Computed values

rhombohedral ordered Cd0.8Hg0.2S0.2Se0.8 (R3m), -0.8% (0001) biaxial strain by LDA → strain-induced change in total energy 0.979 meV/atom, average in-plane normal stress (+ tensile, − compressive) -0.742 GPa
tetragonal Sc-Ir-Ga compound ScIrGa5 (P4/mmm) by PET-OMat-S (machine-learned potential) → K0 93 GPa